Relaxed structures from a DFT study of the reaction Ni(dmap)2* → Ni(dmap)* + dmap* on Al/Ni-terminated NiAl(110) precovered with 11.0 H per nm²

They can include metastable forms and reference structures, such as a clean host or a free molecule. Learned potentials proposed many of the starting structures, and made any amorphous part.

A slab (Al56H18Ni56), relaxed in rev-vdW-DF2 with the first 56 atoms held:
130
Lattice="14.112 0 0 -4.704 11.6418 0 0 0 27.5" pbc="T T F"
Ni 0 0 6
Ni 7.056 0 6
Al 4.704 0.832 6
Al 11.76 0.832 6
Ni 2.352 1.663 6
Ni 9.408 1.663 6
Al 0 2.495 6
Al 7.056 2.495 6
Ni 4.704 3.326 6
Ni 11.76 3.326 6
Al 2.352 4.158 6
Al 9.408 4.158 6
Ni 0 4.989 6
Ni 7.056 4.989 6
Al -2.352 5.821 6
Al 4.704 5.821 6
Ni 2.352 6.652 6
Ni 9.408 6.652 6
Al 0 7.484 6
Al 7.056 7.484 6
Ni -2.352 8.316 6
Ni 4.704 8.316 6
Al 2.352 9.147 6
Al 9.408 9.147 6
Ni 0 9.979 6
Ni 7.056 9.979 6
Al -2.352 10.81 6
Al 4.704 10.81 6
Ni 3.528 0 8.037
Ni 10.584 0 8.037
Al 1.176 0.832 8.037
Al 8.232 0.832 8.037
Ni 5.88 1.663 8.037
Ni 12.936 1.663 8.037
Al 3.528 2.495 8.037
Al 10.584 2.495 8.037
Ni 1.176 3.326 8.037
Ni 8.232 3.326 8.037
Al -1.176 4.158 8.037
Al 5.88 4.158 8.037
Ni 3.528 4.989 8.037
Ni 10.584 4.989 8.037
Al 1.176 5.821 8.037
Al 8.232 5.821 8.037
Ni -1.176 6.652 8.037
Ni 5.88 6.652 8.037
Al 3.528 7.484 8.037
Al 10.584 7.484 8.037
Ni 1.176 8.316 8.037
Ni 8.232 8.316 8.037
Al -1.176 9.147 8.037
Al 5.88 9.147 8.037
Ni -3.528 9.979 8.037
Ni 3.528 9.979 8.037
Al 1.176 10.81 8.037
Al 8.232 10.81 8.037
Al 11.772 0.83 10.038
Al 0.029 2.489 10.028
Ni 4.702 3.319 10.032
Al -2.333 5.815 10.041
Al -0.012 7.478 10.014
Al 2.349 9.142 10.023
Al 9.407 9.12 10.045
Al -2.352 10.805 10.043
Al 4.721 0.832 10.058
Ni 2.379 1.659 10.091
Al 7.043 2.461 10.067
Ni 11.779 3.309 10.091
Al 9.419 4.132 10.118
Al 2.383 4.17 10.076
Ni 0.049 4.988 10.068
Ni 7.048 4.975 10.098
Al 4.683 5.824 10.072
Ni 9.398 6.602 10.141
Ni 2.344 6.671 10.079
Al 7.057 7.468 10.051
Ni -2.368 8.313 10.086
Ni -0.02 9.974 10.068
Ni 7.068 9.951 10.111
Al 4.719 10.809 10.124
Ni -4.686 11.629 10.088
Ni 2.369 11.631 10.088
Ni 9.407 1.655 10.194
Ni 4.718 8.329 10.16
Al 5.818 4.144 12.049
Ni 1.08 8.331 12.024
Al 1.198 0.804 12.103
Ni 13.01 1.66 12.053
Al 3.522 2.497 12.08
Ni 1.194 3.292 12.108
Al -1.075 4.153 12.071
Al 1.178 5.818 12.102
Ni -1.113 6.675 12.093
Ni 5.91 6.684 12.092
Al 3.519 7.501 12.122
Al 10.602 7.471 12.11
Ni 8.229 8.234 12.087
Al -1.203 9.144 12.096
Ni -3.516 9.946 12.113
Ni 3.306 9.916 12.147
Al 1.108 10.796 12.051
Al 8.3 10.777 12.084
Ni -1.194 11.637 12.104
Ni 10.814 0.095 12.165
Al 8.289 0.715 12.175
Al 10.59 2.574 12.173
Ni 8.074 3.212 12.152
Ni 10.821 5.027 12.166
Al 8.289 5.7 12.168
Al 5.855 9.227 12.179
Ni 5.783 1.68 12.288
Ni 3.47 5.103 12.342
H 0.16 2.273 13.027
H 5.035 5.48 13.042
H 7.26 7.163 13.031
H 0.182 7.266 13.023
H 2.408 8.789 13.024
H 9.232 9.333 13.005
H -2.218 10.609 13.029
H 4.922 0.417 13.076
H 11.673 1.256 13.053
H 7.302 1.994 13.08
H 2.575 3.771 13.054
H -2.448 6.182 13.065
H 5.083 2.74 13.248
H 10.796 3.931 13.345
H 8.018 4.33 13.32
H 2.744 6.127 13.317
H 6.087 10.61 13.324
H 3.318 11 13.336
